DFT-PBEsol predicts that ε-Cu3Sn [Pmmn] has an E_f of -0.02 eV/atom. As measured, it has a formation enthalpy of -32.8 kJ/mol (orthorhombic Cu3Ti type).